Computed values

crystal	space group	case	functional	remark	result
pristine tungsten (110) substrate	-	C atom (bonded to H and 2 C, and to W of the surface; one of 2 alike) of intact adsorbed Pt(MeCp)Me3, surface coverage 0.88 nm⁻²	RPBE ΔSCF on r²SCAN+rVV10 geometries	its lab check passed, but had no case like this; partly dissociated, with a bond stretched by over 18%; at best metastable, as a reacted form is lower	BE(C 1s) relative to the Fermi edge with single-line experimental calibration 283.69 eV
alpha-Al2O3	R-3c	C on Al's site next to Ge on Al's site, charge +1, spin 1/2, about C3 symmetry, nucleus: Al with 6 O at 1.82 to 2.16 Å, 2.99 Å from the atom with the most spin, mean of 3 alike	PBEsol on HSE06 geometries	the isotropic part lacks core polarization	isotropic component of the aluminum-27 hyperfine interaction 7.60 MHz; b(²⁷Al) = (A∥ − A_iso)/2 1.28 MHz
hydroxylated (0001) slab of wurtzite ZnO (bridging OH: 5.6 nm⁻²)	-	C atom (in C4H10Al; bonded to 2 H, C and Al; C-C 1.54 Å, C-Al 1.97 Å) of reacted AlEt3 (split into C4H10Al (on O) and C2H5 (on Zn)), surface coverage 0.92 nm⁻²	PBEsol ΔSCF on r²SCAN+rVV10 geometries	its lab check passed, but had no case like this; the slab has an unscreened polarization field; the slab's own field lowers the top's lines by roughly 0.2 eV against the substrate's; other products may be lower	C 1s BE (vs. E_vac of the adsorbate-free surface, one-point calibration to experiment) 286.88 eV
HfZrO4	Cmmm, No. 65	Au interstitial, optimal growth conditions for doping, Au at 0 eV on a chemical-potential scale where the pure element is 0	r²SCAN with HSE06 band edges	a lower state may be missing; an unsure finite-size correction; not checked against measurements	E_f(q = +5, EF = E_VBM) -3.09 eV; E_f(q = +4, EF = E_VBM) -2.30 eV
amorphous In-Zn mixed oxide with a molar In-to-Zn ratio of 2:1	-	O atom (neighbours Zn at 1.98 Å (which has 4 O), In at 2.11 Å (5 O), In at 2.16 Å (5 O), In at 2.22 Å (5 O)), defect-free, melt-quenched sample 4, broadened by 1 eV, energy scale aligned to the experimental peak of ZnO	r²SCAN with a full core hole	not checked against measurements; a learned potential made the glass	absolute height of the 1st of 2 peaks in the oxygen K-edge absorption spectrum 1.36 Mb; O K-edge XAS intensity at the top of peak 2 of 2 (as a cross section) 0.78 Mb
bixbyite In2O3	Ia-3, No. 206	Si-on-In substitution adjacent to a Mg-on-In substitution, charge +1, spin 1/2, on the In site with 6 O at a mean 2.18 Å and the In site with 6 O at a mean 2.19 Å, about C1 symmetry, nucleus: Mg with 5 O at 2.06 to 2.15 Å, part of the defect, 2.13 Å from the atom with the most spin	HSE06	a lower, rearranged state exists; the isotropic part lacks core polarization	smallest-magnitude principal value of the ²⁵Mg hyperfine tensor 1.80 MHz; ²⁵Mg principal hyperfine coupling constant of intermediate magnitude 2.60 MHz; largest-magnitude principal value of the ²⁵Mg hyperfine tensor 2.62 MHz
TS2 (AlCl2(H2O)-SbH2 + HCl, Al–Sb cleavage, AlSb cluster model, aq.)	-	3 further explicit waters, etchant at 1 mol/L, its parts already together, direct path with no adduct; at this point: Al-Cl forms and Al-Sb breaks	ωB97M-V/SMD//B3LYP-D4	-	Wiberg bond index (WBI) for the Al-Sb bond to the departing group 0.57; intrinsic atomic orbital partial charge on the central aluminum atom 1.02 e; IAO charge on the leaving Sb 0.59 e; Al-Cl Wiberg bond order (forming bond) 0.12
gas-phase dissociation Pt(MeCp)HMe2⁺ (rearranged) → Pt(MeCp)Me2 + H⁺	-	-	ωB97M-V//ωB97X-D3(BJ)	not checked against measurements	dissociation energy at 0 K 9.23 eV
short-circuited SrRuO3/PbTiO3/SrRuO3 (001) capacitor with a tetragonal P4mm film and RuO2-terminated electrodes	-	17 cation planes, terminated by PbO, cubic perovskite SrRuO3 electrode lattice-matched to the film by strain, abrupt single-domain supercell, the film's outermost cations at the top interface exchanged entirely for La, polarized away from that La-substituted interface, plane 1 at it	r²SCAN+rVV10	not checked against measurements	mean Bader charge per cation in cation plane 13 1.43 e; mean Bader charge per cation in cation plane 14 2.30 e; mean Bader charge per cation in cation plane 15 1.43 e; mean Bader charge per cation in cation plane 16 2.29 e; mean Bader charge per cation in cation plane 17 1.42 e
amorphous In-Ga mixed oxide with a molar In-to-Ga ratio of 1:2	-	Ga atom (neighbours O at 1.86, 1.87 and 1.89 Å; H at 1.52 Å; nearest metal Ga at 3.03 Å; 1.52 Å from the defect) at an O vacancy holding one H (charge -1; as H on metal; the missing O was bonded to 3 Ga; nearest metals Ga at 2.0 Å, Ga at 2.0 Å, Ga at 2.6 Å, In at 3.2 Å and Ga at 3.3 Å)	HSE06 ΔSCF on r²SCAN geometries	not checked against measurements; a learned potential made the glass; metals trap two of the electrons, and in HSE06 such forms are almost never as stable as charge +1; without the cell's charged background, about 0.2 eV higher per unit of positive charge	Ga 2p XPS binding energy shift vs. the mean over Ga atoms in the defect-free film -0.51 eV
ZnO (wurtzite), Na content 8.33% and In content 8.33% of cation sites	-	zero stress, single Zn40Na4In4O48 SQS, homogeneous polarization switching via the nonpolar h-BN-like phase	LDA	not checked against measurements	ΔEsw (switching barrier) 73.7 meV per formula unit; ΔE(reversed − initial), same dopant site occupancy 6.5 meV per formula unit; Ps = ΔP/2 along the c axis 80.8 μC cm⁻²
bare (001) surface of the monoclinic polymorph of ZrO2	-	ordered monolayer of the carboxylic acid C7H6O2 (R-COOH → RCOO* + H*, R = phenyl, H* on a surface anion)	r²SCAN+rVV10 on rev-vdW-DF2 geometries	not checked against measurements; the surface may rebuild to a lower form; a small difference, which magnifies errors; at one density or more, includes a rearrangement of the surface	ΔE per added molecule (2.48 → 3.73 molecules/nm², ΔE < 0 favorable) -2.5 eV
hexagonal GaN	-	N self-interstitial adjacent to a Fe-on-Ga substitution, Q = -1, S = 3/2, point group ~Cs	DD-PBE0 on HSE06 geometries	-	total spin-up minus spin-down population of the Fe atoms 2.96 electrons; total spin-up minus spin-down population of the Ga atoms 0.06 electrons; total spin-up minus spin-down population of the N atoms -0.02 electrons
pristine molybdenum (110) substrate	-	surface Mo atom (bonded to 10 Mo, and to 2 C of the adsorbate; 0.1 Å above the adsorbate-free surface's top heavy atom) beside intact adsorbed 2,2,6,6-tetramethyl-3,5-heptanedione (enol), surface coverage 0.65 nm⁻²	r²SCAN+rVV10	-	Mo-Mo bond length (min) 2.63 Å; length of the longest molybdenum–molybdenum bond 3.20 Å; closest Mo–C contact distance to the adsorbate 2.19 Å; Mo-C bond length to adsorbate (max) 2.44 Å
reaction Rh(C2H4)2(acac)* → Rh(CH3C(O)CHC(CH2)O)(C2H4)2* + H* on Rh(211) precovered with 4.5 Si per nm²	-	1.78 nm² cell, acac: acetylacetonate	r²SCAN+rVV10//rev-vdW-DF2	the same calculation in rev-vdW-DF2 missed its lab check on clean surfaces' barriers; the slab's lower magnetic state isn't used; it binds differently on the clean surface	ETS(covered) − ETS(clean), both relative to the gas phase -0.12 eV
HfO2	Pca21, No. 29	H interstitial adjacent to a Sc-on-Hf substitution, lowest-energy structure taken separately for each charge	DD-r²SCAN	not checked against measurements	relaxation volume ΔV_rel of the 0 charge state 1.6 Å3; dE_f/dε for biaxial strain in the (001) plane, tension positive, q = 0 -17 meV/%; slope of defect formation energy vs. axial tensile strain, uniaxial stress in the [100] direction, q = 0 -5 meV/%
Co	Fm-3m	Ti-O pair (Ti on Co's site and interstitial O), 108-site supercell	r2SCAN	-	pair separation r(Ti–O) for the most stable structure identified 1.89 Å
hydroxylated α-cristobalite SiO2(101) (single silanols, 4.9 OH/nm²)	-	band of the rock of CH3 bonded to Si (the lower in wavenumber of 2 such; one mode per cell) at the reacting site after the step O-H* + SiMe2(NMe2)2 → O-SiMe2(NMe2)* + HNMe2, cell area 1.6 nm²	PBEsol	not checked against measurements; the product may have lower forms; rough, from few k-points	IR band intensity per simulation cell (sum over both field directions parallel to the surface) 17 km/mol
hexagonal GeO2	-	F-on-O substitution, spin magnetic moments of 0 and 1 μB in charge states +1 and 0, respectively	DD-r²SCAN + one-dimensional multiphonon theory with HSE06 coupling	one charge is never the lowest (negative U); one vibration describes it poorly; from an extrapolated curve; other routes probably dominate; near or past the s-wave limit, so it only shows fast capture; such values missed their lab check badly, and real capture can be far faster	electron capture cross-section σn at 300 K via direct multiphonon emission, defect charge q = +1 before capture 1.9e-12 cm²
a bilayer of GaSe-type Ga2SeTe (Se-Ga-Ga-Te from the bottom) in AbbA CaaC stacking	-	sites lettered from the bottom, anions in capitals	LDA	not checked against measurements	ΔE vs. AbbA BccB stacking 8.20 meV per unit cell; vertical separation between the closest atomic planes of neighboring layers 3.211 Å; electrostatic potential of the top vacuum region relative to the bottom one 616.4 mV; rigid-layer shear mode frequency 13.0 cm⁻¹; ω_LBM (rigid layers) 23.6 cm⁻¹
lone Ru adatom on the Mg-alloyed Ta(110) surface, with Mg in 25% of top-layer sites	-	-	transition-state theory on PBEsol	not checked against measurements; the search for paths was incomplete; the adatom is metastable, as it's lower once it enters or rearranges the surface; a saddle lies slightly off the traced path; the added element's arrangement is assumed; the prefactor is assumed, and may be tenfold off	kex per path, adatom ↔ surface atom (T = 25 °C) 0.00016 s⁻¹; kex per path, adatom ↔ surface atom (T = 100 °C) 0.42 s⁻¹; kex per path, adatom ↔ surface atom (T = 250 °C) 3800 s⁻¹; kex per path, adatom ↔ surface atom (T = 400 °C) 620000 s⁻¹
gas-phase protolysis Pt(CH3)(NH2)2Cp + NH3 → Pt(NH2)3Cp + CH4	-	-	ωB97M-V//ωB97X-D3(BJ)	this method missed its lab check on transition metals' reaction enthalpies; a ground state's spin is unsure	molar reaction enthalpy ΔrH at T = 298 K 33.4 kJ/mol; Gibbs free energy of reaction at 100 °C and 1 bar 40.3 kJ/mol; Gibbs free energy of reaction at 200 °C and 1 bar 42.3 kJ/mol; Gibbs free energy of reaction at 300 °C and 1 bar 44.4 kJ/mol; Gibbs free energy of reaction at 400 °C and 1 bar 46.6 kJ/mol
Zn2SnO4	P4122, No. 91	F-on-O substitution, at the 8d position with 3 Zn and 1 Sn nearest neighbors at 2.04 Å on average, optimal growth conditions for incorporation, μ_F = -3.66 eV and μ_O = -2.81 eV relative to the elemental phases	r²SCAN with HSE06 band edges	not checked against measurements	E_f(q = +1, EF = E_VBM) -2.59 eV; formation energy (EF = Eg/2) -0.95 eV
2H-AlN	-	H interstitial adjacent to a Mg-on-Al substitution, charge +1, spin 1/2, about Cs symmetry, nucleus: Mg with 4 N at 1.98 to 2.23 Å, part of the defect, 2.23 Å from the atom with the most spin	r²SCAN on HSE06 geometries	the isotropic part lacks core polarization	²⁵Mg isotropic hyperfine coupling constant 7.59 MHz; anisotropic ²⁵Mg hyperfine coupling constant b (A∥ = a + 2b) -1.50 MHz
intermediate of the gas-phase ligand exchange MoO2(acac)2 + BH3 → MoH(O)2(acac) + BH2OC(CH3)(CHC(CH3)(O))	-	singlet, with both the old and the new bonds; acac: acetylacetonate	PBE0-D3(BJ)//ωB97X-D3(BJ)	not checked against measurements	H(298 K) − ΣH(free reactants, 298 K) -54.7 kJ/mol
zinc-blende GaAs	F-43m	Be on Ga's site next to a vacancy of As, net spin 0 μB at charge 0 and 1 μB at charge -1, in a metastable form at charge 0	HISS	one charge is never the lowest (negative U); such values missed their lab check	Franck–Condon energy EFC in final charge state 0, from the ground-state geometry of initial charge state -1 0.43 eV; Huang–Rhys factor for lattice relaxation after the charge-state change -1 → 0, evaluated in charge state 0 33; effective vibrational quantum ħΩ at charge 0 along the generalized coordinate Q between charge states 0 and -1 13 meV; Franck–Condon energy EFC in final charge state -1, from the ground-state geometry of initial charge state 0 0.49 eV; Huang–Rhys factor for lattice relaxation after the charge-state change 0 → -1, evaluated in charge state -1 35; effective vibrational quantum ħΩ at charge -1 along the generalized coordinate Q between charge states 0 and -1 14 meV
CdS	F-43m	in shear on (111) along [11-2], other stresses relaxed	r2SCAN	-	true shear stress at a shear strain of 1.4% 0.16 GPa; true shear stress at a shear strain of 3.5% 0.38 GPa; true shear stress at a shear strain of 7% 0.71 GPa; true shear stress at a shear strain of 10.5% 0.97 GPa; true shear stress at a shear strain of 14% 1.19 GPa; true shear stress at a shear strain of 17.5% 1.36 GPa
ZnInGaO4	R3m, No. 160	P-on-O substitution, 1 × 10²⁰ cm⁻³ defects in charge state +1, phosphorus relaxed away from the oxygen site surrounded by 3 Ga and 1 Zn, ordered structural model, phonon scattering by carriers ignored	r²SCAN + T-matrix and Boltzmann transport	this method missed its lab check on dopants that give free carriers; the defect's scattering is probably a little low; the real, disordered material conducts heat much less well	⟨τph-def⁻¹⟩ at 0.5 THz 0.051 ns⁻¹; ⟨τph-def⁻¹⟩ at 1 THz 0.98 ns⁻¹
Si0.75Ge0.25(001) channel strained to Si with HfO2/SiO2 as gate dielectric	-	O atom (bonded to 2 Si at 1.63 to 1.65 Å with an angle of 137°; 2.5 Å from the defect's centre; at the Si0.75Ge0.25/SiO2 interface at the channel's lower face) at interstitial H (charge -1; 1.3 Å into the amorphous SiO2 from the Si0.75Ge0.25/SiO2 interface at the channel's lower face) in a stack	PBEsol ΔSCF on HSE06 geometries	atoms' shifts narrowly missed their lab check; one small model of the interface; the alloy is an ordered stand-in	O 1s XPS peak shift on the binding-energy scale, measured from the mean position inside the defect-free amorphous SiO2 covering the top of the channel -1.49 eV; initial-state term of the O 1s binding-energy shift relative to the average line in the amorphous SiO2 on the channel's top face without the defect -0.46 eV; screening part of the O 1s core-level binding-energy shift vs. the average line in defect-free a-SiO2 on the channel's upper face -1.03 eV
rutile (TiO2)	-	Au-on-Ti substitution, net moment 1 μB in the 0 state and 0 μB in the -1 state, metastable atomic configuration in the 0 and -1 states	DD-r²SCAN	one charge is never the lowest (negative U); depends on the cell's size; the host also self-traps holes; a lower state was found; from an extrapolated curve; such barriers missed their lab check, and real ones can be far lower	classical activation energy for hole capture at charge -1, from the CC diagram 0.24 eV
atomic H coadsorbed with 6.2 preadsorbed CN per nm² on Ir(111)	-	surface cell area 1.61 nm²	rev-vdW-DF2	the search may have missed a lower arrangement of the layer	Bader net charge Q_ads -0.01 e; adsorption-induced work function change 0.29 eV; ω_max of the adsorbate (harmonic) 2129 cm⁻¹
amorphous Ga-Zn mixed oxide with a molar Ga-to-Zn ratio of 1:5	-	Zn atom (bonded to 4 O; 3.44 Å from the defect) at an O vacancy (charge +2; the missing O was bonded to 4 Zn; nearest metals Zn at 2.3 Å, Zn at 2.4 Å, Zn at 2.6 Å, Zn at 3.3 Å and Zn at 3.4 Å)	LAK on r²SCAN geometries	such values missed their lab check; a learned potential made the glass; the sign means little, as η is near 1	C_Q (e²qQ/h) of ⁶⁷Zn -29.6 MHz